Simulation summary

- C5H16Cl2O9P2Zn (space group P-1, No. 2): r²SCAN+rVV10 average Zn Bader charge 1.48 e, average H Bader charge 0.26 e, average C Bader charge 0.00 e, average P Bader charge 3.66 e, average O Bader charge -1.40 e, average Cl Bader charge -0.22 e
- Hg2BiKF8 (space group Pmmm, No. 47): DFT-r2SCAN average K Bader charge 0.89 e, average Bi Bader charge 2.27 e, average Hg Bader charge 1.37 e, average F Bader charge -0.74 e
- ZrAgZn10 (space group Pmmm): DFT-r2SCAN average Zr Bader charge 1.44 e, average Ag Bader charge -0.05 e, average Zn Bader charge -0.14 e
- Ru2FeZr3 (space group P4/mmm, No. 123): DFT-r2SCAN average Zr Bader charge 1.45 e, average Fe Bader charge -1.22 e, average Ru Bader charge -1.57 e
- NiSiAsP2 (space group Cm): DFT-r2SCAN average Ni Bader charge 0.09 e, average Si Bader charge 1.20 e, average As Bader charge -0.58 e, average P Bader charge -0.35 e
- Sc8PTe3S3 (space group R-3m, No. 166): DFT-r2SCAN average Sc Bader charge 1.49 e, average P Bader charge -2.06 e, average Te Bader charge -1.43 e, average S Bader charge -1.86 e
- Co2ZrAl (space group Fm-3m): DFT-r2SCAN average Co Bader charge -1.33 e, average Zr Bader charge 1.44 e, average Al Bader charge 1.23 e
- WTiSi (space group Pnma, No. 62): DFT-r2SCAN average Ti Bader charge 1.34 e, average W Bader charge -0.25 e, average Si Bader charge -1.08 e